[PBE+D3(BJ)] tetragonal SnIn₃ (#139): highest zone-centre vibration of the computed cell = 107.2 cm⁻¹
[GGA-PBEsol] copper: highest zone-centre vibration of the computed cell = 256.3 cm⁻¹, Poisson's ratio (Hill average) = 0.340, longitudinal speed of sound in a polycrystal = 5.121 km/s, transverse speed of sound in a polycrystal = 2.520 km/s, elastic Debye temperature = 374.8 K; vs lab value: Poisson's ratio 0.35 (fcc), longitudinal speed of sound 5010 m/s, or 5.01 km/s (298 K, rolled), transverse speed of sound 2325 m/s (fcc), Debye temperature 343 K (low-temperature value)